DFT results

interstitial carbon near the 4H-SiC(11-20)/SiO2 interface, a-SiO2, distance to interface 2 = 4.6 Å, q = +2: bonds to 1 O + 1 Si, q = -2: bonds to 1 O + 2 Si by TASK (remark: one site in one model; includes a wider rearrangement of the stack; its rebonding leaves an atom further out short of a bond; not converged with the cell's size; the same calculation in HSE06 missed its lab check) -> transition level above valence band of 4H-SiC (+2/0) 0.64 eV
interstitial oxygen near the 4H-SiC(0001)/Al2O3 interface, 0.4 Å into the amorphous Al2O3 from interface 2, the C face, (000-1), of 4H-SiC against Al2O3, bonded to 3 Si at charge +2, bonded to 2 Al + 1 C at charge -2 by HISS (remark: one site in one model; a metastable level in HSE06; includes a wider rearrangement of the stack; the defect moves or rebonds away from this site; the same calculation in HSE06 missed its lab check) -> transition level above valence band of 4H-SiC (0/-2) 1.08 eV